DFT results

Task: estimate the LAK on r²SCAN geometries result for an O atom (bonded to 3 In and 1 Zn; 3.37 Å from the defect) at an O vacancy (charge +2; the missing O was bonded to 1 In and 2 Ga; nearest metals Ga at 2.3 Å, In at 2.5 Å, Ga at 2.6 Å, In at 3.1 Å and In at 3.6 Å) in amorphous multicomponent oxide with In, Ga and Zn cations in a mole ratio of 2:1:1 (remark: such values missed their lab check; a learned potential made the glass).
Answer: ¹⁷O quadrupolar coupling constant C_Q -3.23 MHz

Task: estimate the HSE06 on r²SCAN geometries result for an O atom (bonded to 2 In and 2 Zn; 3.51 Å from the defect) at interstitial H (charge -1; as H on metal; nearest metals Zn at 1.6 Å, Zn at 1.7 Å, In at 2.7 Å, Zn at 2.7 Å and In at 2.8 Å) in amorphous In-Zn-O with In:Zn = 1:3 (remark: such values missed their lab check; a learned potential made the glass; usually not the lowest form at this charge).
Answer: ¹⁷O quadrupolar coupling constant C_Q 3.75 MHz

Task: estimate the HSE06 on r²SCAN geometries result for an O atom (bonded to 2 In and 1 Zn at 1.96 to 2.04 Å) in InGaZnO4 in a low-density amorphous state at 5.53 g/cm³ (quenched, defect-free, sample ID 1) (remark: such values missed their lab check; a learned potential made the glass).
Answer: ¹⁷O quadrupolar coupling constant C_Q 4.82 MHz

Q: What does r2SCAN give for an O atom (bonded to 3 Ga at 1.88 to 1.92 Å) (the lower in coupling of 2 such) in Ga2O3 in the amorphous phase (quenched, defect-free, sample ID 2) (remark: such values missed their lab check; a learned potential made the glass)?
A: The ¹⁷O quadrupolar coupling constant C_Q is 5.24 MHz and the asymmetry parameter η of the electric field gradient tensor is 0.55.

Q: What does r2SCAN give for an O atom (bonded to 1 In, 1 Ga and 1 Zn; 3.27 Å from the defect) at an O vacancy holding two H (charge +2; as one H on metal and a hydroxyl; the missing O was bonded to 2 In and 1 Zn; nearest metals In at 1.9 Å, Zn at 2.3 Å, In at 2.6 Å, Ga at 2.9 Å and Ga at 3.3 Å) in amorphous multicomponent oxide with In, Ga and Zn cations in a mole ratio of 3:2:1 (remark: such values missed their lab check; a learned potential made the glass)?
A: The ¹⁷O quadrupolar coupling constant C_Q is 6.17 MHz and the asymmetry parameter η of the electric field gradient tensor is 0.21.

Q: What does r2SCAN give for an O atom (bonded to 3 In at 2.05 to 2.20 Å) in amorphous multicomponent oxide with In, Ga and Zn cations in a mole ratio of 3:1:2 (quenched, defect-free, sample ID 3) (remark: such values missed their lab check; a learned potential made the glass)?
A: The ¹⁷O quadrupolar coupling constant C_Q is 3.08 MHz and the asymmetry parameter η of the electric field gradient tensor is 0.35.

Task: estimate the LAK on r²SCAN geometries result for an O atom (bonded to 2 In and 2 Ga; to 2 In and 1 Ga without the defect; 3.24 Å from the defect) at an O vacancy holding one H (charge -1; as H on metal; the missing O was bonded to 2 In and 1 Ga; nearest metals In at 1.9 Å, In at 2.1 Å, Ga at 2.9 Å, In at 3.1 Å and Ga at 3.2 Å) in amorphous In-Ga-Zn oxide (In:Ga:Zn = 4:2:3) (remark: such values missed their lab check; a learned potential made the glass; it may ionize in a larger cell; metals trap two of the electrons, and in HSE06 such forms are almost never as stable as charge +1; includes a lasting rearrangement of the glass).
Answer: ¹⁷O quadrupolar coupling constant C_Q 1.91 MHz

Q: What does LAK on r²SCAN geometries give for an O atom (bonded to 1 In, 1 Ga and 2 Zn; 3.13 Å from the defect) at interstitial H (charge -1; as a hydroxyl; nearest metals Zn at 2.3 Å, Zn at 2.3 Å, Ga at 2.5 Å, Ga at 2.8 Å and In at 3.0 Å) in amorphous multicomponent oxide with In, Ga and Zn cations in a mole ratio of 1:1:2 (remark: such values missed their lab check; a learned potential made the glass; metals trap two of the electrons, and in HSE06 such forms are almost never as stable as charge +1)?
A: The ¹⁷O quadrupolar coupling constant C_Q is -1.90 MHz.

Q: What does r2SCAN give for an O atom (bonded to 1 In and 3 Zn at 1.97 to 2.19 Å) (the higher in coupling of 2 such) in amorphous multicomponent oxide with In, Ga and Zn cations in a mole ratio of 1:1:4 (quenched, defect-free, sample ID 2) (remark: such values missed their lab check; a learned potential made the glass)?
A: The ¹⁷O quadrupolar coupling constant C_Q is 2.75 MHz and the asymmetry parameter η of the electric field gradient tensor is 0.52.

Task: estimate the r2SCAN result for an O atom (neighbours Ga at 1.85 Å (which has 3 O), Zn at 1.99 Å (4 O), In at 2.17 Å (5 O); 2.41 Å from the defect) at an O vacancy (charge 0; the missing O was bonded to 1 In, 2 Ga and 1 Zn; nearest metals Ga at 1.7 Å, Ga at 1.7 Å, Zn at 1.8 Å, In at 2.7 Å and Ga at 3.2 Å) in amorphous multicomponent oxide with In, Ga and Zn cations in a mole ratio of 1:3:6 (remark: such values missed their lab check; a learned potential made the glass).
Answer: ¹⁷O quadrupolar coupling constant C_Q 4.55 MHz and asymmetry parameter η of the electric field gradient tensor 0.72

Task: estimate the r2SCAN result for an O atom (of a hydroxyl; neighbours Zn at 2.12 Å (which has 4 O), In at 2.20 Å (5 O), In at 2.27 Å (4 O); H at 0.985 Å; 0.99 Å from the defect) at interstitial H (charge -1; as a hydroxyl; nearest metals In at 2.5 Å, Zn at 2.7 Å, In at 2.7 Å, In at 2.8 Å and Zn at 3.1 Å) in amorphous In-Ga-Zn oxide (In:Ga:Zn = 3:1:1) (remark: such values missed their lab check; a learned potential made the glass; it may ionize in a larger cell; metals trap two of the electrons, and in HSE06 such forms are almost never as stable as charge +1).
Answer: ¹⁷O quadrupolar coupling constant C_Q -5.41 MHz and asymmetry parameter η of the electric field gradient tensor 0.26

Q: What does HSE06 on r²SCAN geometries give for an O atom (bonded to 1 In and 3 Zn; 3.41 Å from the defect) at interstitial H (charge +1; as a hydroxyl; nearest metals Zn at 2.3 Å, In at 2.6 Å, In at 2.8 Å, In at 2.9 Å and Zn at 3.2 Å) in amorphous In-Zn oxide (In:Zn = 1:2) (remark: such values missed their lab check; a learned potential made the glass)?
A: The ¹⁷O quadrupolar coupling constant C_Q is -4.61 MHz.

Task: estimate the LAK on r²SCAN geometries result for an O atom (bonded to 1 In and 2 Ga at 1.83 to 2.16 Å) in amorphous In-Ga-O with In:Ga = 2:1 (quenched, defect-free, sample ID 2) (remark: such values missed their lab check; a learned potential made the glass).
Answer: ¹⁷O quadrupolar coupling constant C_Q 3.11 MHz

Q: What does LAK on r²SCAN geometries give for an O atom (bonded to 3 Zn; to 1 Ga and 2 Zn without the defect; 2.70 Å from the defect) at an O vacancy (charge +2; the missing O was bonded to 1 In, 1 Ga and 1 Zn; nearest metals In at 2.2 Å, Ga at 2.5 Å, Zn at 2.7 Å, Zn at 3.0 Å and Ga at 3.8 Å) in amorphous multicomponent oxide with In, Ga and Zn cations in a mole ratio of 1:3:2 (remark: such values missed their lab check; a learned potential made the glass; includes a lasting rearrangement of the glass)?
A: The ¹⁷O quadrupolar coupling constant C_Q is 5.30 MHz.

Q: What does LAK on r²SCAN geometries give for an O atom (bonded to 3 In and 1 Zn; 3.09 Å from the defect) at interstitial H (charge -1; as a hydroxyl; nearest metals Zn at 2.5 Å, In at 2.6 Å, In at 2.7 Å, In at 3.4 Å and In at 3.6 Å) in amorphous multicomponent oxide with In, Ga and Zn cations in a mole ratio of 10:1:1 (remark: such values missed their lab check; a learned potential made the glass; it may ionize in a larger cell; metals trap two of the electrons, and in HSE06 such forms are almost never as stable as charge +1; includes a lasting rearrangement of the glass)?
A: The ¹⁷O quadrupolar coupling constant C_Q is -2.86 MHz.

Q: What does r²SCAN with semicore states give for an O atom (bonded to 2 In and 2 Ga at 1.87 to 2.29 Å) in amorphous In-Ga-O with In:Ga = 1:1 (quenched, defect-free, sample ID 4) (remark: such values missed their lab check; a learned potential made the glass)?
A: The ¹⁷O quadrupolar coupling constant C_Q is 3.11 MHz.